PBEsol + non-self-consistent spin-orbit coupling on rescaled r²SCAN geometries predicts that a free-standing 1.72 nm thick (110) film of PtAl (P213) (30 atomic layers, both faces Al-terminated and cut 0.65 Å above the next Al/Pt layer, 300 K, current along [001]) (remark: not checked against measurements) has a ballistic conductance per width of 6.61 G₀/nm, a ballistic conductance per cross-sectional area of 0.298 ×10¹⁵ S/m², a ratio to the bulk's ballistic conductance per area of 1.51 and a ratio to the bulk's conductivity (at the same constant relaxation time) of 1.05.
optB86b-vdW on r²SCAN geometries gives substitutional Mo in hexagonal Os (P63/mmc, hexagonal) (remark: not checked against measurements) a solution energy (against bulk Mo) of -0.39 eV.
optB88-vdW//r²SCAN+rVV10 predicts that bis(ethylbenzene)molybdenum adsorbed on a full inhibitor layer of (dimethylamino)trimethylsilane (bound by SiMe3(NMe2) → SiC5H14N* + ½ H2; 2.0 per nm²) on bare Mo(110) (1.54 nm² cell) (remark: not checked against measurements; a structure isn't fully relaxed) has a molecular adsorption energy (negative if bound) of -0.94 eV.
r²SCAN+rVV10 predicts that HBr on unpassivated, bare W(110) (coverage 0.88 per nm², intact) (remark: at best metastable, as a reacted form is lower in r2SCAN+rVV10) has a shortest bond from adsorbate Br to surface W of 2.74 Å and a largest change in Br-H bond length on adsorption of 0.064 Å.